First-principles data

Within PET-OMAD-S+D3(BJ) (machine-learned potential), MoSeTe (No. 6) is found to have a lowest optical phonon at the zone centre (negative if imaginary) of 102.3 cm⁻¹.
Ag2PdSn (No. 11) was studied in SevenNet-l3i5 (machine-learned potential), where its lowest optical phonon at the zone centre (negative if imaginary) equals 45.52 cm⁻¹.
Within PET-OMat-S (machine-learned potential), BaAsBr (No. 9) is found to have a lowest optical phonon at the zone centre (negative if imaginary) of 34.83 cm⁻¹.
Within PET-OMat-S (machine-learned potential), Fe2NiNO (No. 107) (remark: doubtful: it relaxed to a cell whose proportions differ from the given one's by over 8%) is found to have a lowest optical phonon at the zone centre (negative if imaginary) of 113.2 cm⁻¹.